Computed values

1. Ga2BAs3 (space group I-4m2): hybrid DFT (HSE06) calculated largest energy gap near the Fermi level 1.478 eV, calculated energy of the lowest unoccupied state relative to the highest occupied state 1.478 eV
2. calcite-type titanium borate (space group No. 167): DFT-PBEsol D(E) averaged from about 0.4 eV below to about 0.4 eV above EF 0.514 states/eV per atom, spin polarization near EF 97.75 %, maximum atom-resolved spin moment 0.784 μ_B
3. intermetallic Ta5Nb3 (space group No. 123): DFT-PBEsol D(E) averaged from about 0.2 eV below to about 0.2 eV above EF 1.437 states/eV per atom, Voigt–Reuss–Hill shear modulus 60.68 GPa, Young's modulus (Voigt–Reuss–Hill average) 165.2 GPa, elastic stiffness c11 285.0 GPa, elastic stiffness c12 151.0 GPa, elastic stiffness c13 156.2 GPa
4. MgPSe3, freestanding sheet: hybrid DFT (HSE06) calculated largest energy gap near the Fermi level 3.088 eV, calculated energy of the lowest unoccupied state relative to the highest occupied state 3.088 eV
5. NaCl-type cadmium selenide, Zn at the Cd position, 1 in 16: DFT (r2SCAN) substitutional energy 0.31 eV
6. cobalt diselenide (space group No. 12): HSE03 D(E) averaged from about 0.2 eV below to about 0.2 eV above EF 0.212 states/eV per atom
7. Hf3Ti7Ga3Sb3 (hafnium titanium gallium antimonide) (space group No. 189), neutral interstitial Sb, 32-atom cell: optB86b-vdW D(E) averaged from about 0.4 eV below to about 0.4 eV above EF 0.721 states/eV per atom
8. Sc4AuGa3 (space group P4/mmm), (110) surface, 4.7 Å film: DFT-PBEsol D(E) averaged from about 0.2 eV below to about 0.2 eV above EF 1.223 states/eV per atom
9. Nb4GaC2P (space group No. 187): OFR2 D(E) averaged from about 0.4 eV below to about 0.4 eV above EF 0.386 states/eV per atom
10. Cd4OF6 (space group No. 137), neutral Cd vacancy, 44-atom cell, from the pure elements: hybrid DFT (HSE06) (remark: doubtful: it includes the strain energy of another functional's geometry) formation enthalpy 6.87 eV
11. CrHfCN (space group P4/mmm): DFT-PBEsol D(E) averaged from about 0.4 eV below to about 0.4 eV above EF 0.405 states/eV per atom, maximum atom-resolved spin moment 2.175 μ_B
12. K3NaFeCl6 (potassium sodium iron chloride) (space group No. 167), Rb at the K position, 1 in 12: sX-LDA net μ_spin per cell 16 μ_B, maximum atom-resolved spin moment 3.807 μ_B
13. (110) intermetallic Y2IrNi surface (space group No. 225), 9.5 Å film: DFT-PBEsol D(E) averaged from about 0.2 eV below to about 0.2 eV above EF 0.607 states/eV per atom
14. (11-20) Pb4GeTe5 surface (space group No. 166), 6.7 Å film: PET-OMAD-S (machine-learned potential) γ_surf 0.52 J m-2
15. CaOBr, freestanding sheet: hybrid DFT (HSE06) calculated largest energy gap near the Fermi level 4.912 eV, calculated energy of the lowest unoccupied state relative to the highest occupied state 4.912 eV
16. Sr2NiO3Cl, film with its surfaces parallel to the (100) planes, about 8 Å thick, with Co for the outermost Ni: HSE12 maximum atom-resolved spin moment 2.989 μ_B
17. CsAgBiCl6 (cesium silver bismuth chloride) (space group No. 5), (100) facet, 10.7 Å film: DFT-PBEsol (remark: doubtful: the cells may differ in a second way, such as a distortion that only some of them made, so their differences needn't come from the stated change) work function Φ 6.09 eV
18. Hf2FePtSb2 (space group I-42d): DFT (r2SCAN) Debye temperature derived from elastic moduli 309.8 K
19. intermetallic CsNa2Bi (space group No. 164), Te at the Bi position, 1 in 8: hybrid DFT (HSE06) (remark: doubtful: it includes the strain energy of another functional's geometry) substitutional energy -1.40 eV
20. In2Ga4Te3S3, Sb at the Te position (next to 1 Ga and 2 In) in a sheet, 16.7% Sb: DFT (r2SCAN) (remark: doubtful) work function Φ 5.64 eV
21. Ag3O (silver oxide) (space group No. 162): MS0 D(E) averaged from about 0.4 eV below to about 0.4 eV above EF 0.195 states/eV per atom
22. Sr2Ca2In2N (strontium calcium indium nitride) (space group No. 141), (110) facet, 9.1 Å film: DFT (r2SCAN) γ_surf 0.79 J m-2
23. Bi2Sb4Se4Te5 (space group No. 8), freestanding sheet, 2 layers: N12 (remark: doubtful) electron affinity 4.28 eV
24. Ge3ZnO4 (space group Pm): DFT (LDA) average electron effective mass 0.63 m_e